{"compound": "WSi2", "space_group": "I4/mmm, No. 139", "system": "V_Si center", "method": "RPBE", "remark": "the same calculation in r2SCAN missed its lab check on diffusion in compounds; may not be converged with the cell's size", "effective defect formation energy in the stoichiometric compound at 300 °C [eV]": 1.72}